Calculated properties

SnLi4SiP4 (space group No. 38) | MACE-MPA-0 (machine-learned potential) (remark: doubtful: it relaxed to a cell whose proportions differ from the given one's by over 8%) | volume 18.3 Å³ per atom